| Crystal | Space group | Theory | max. abs. magnetic moment per Fe atom (within atomic spheres) [μB] |
|---|---|---|---|
| FeH₂C₈O₈F₁₂ | No. 2 | HSE06 | 3.50 |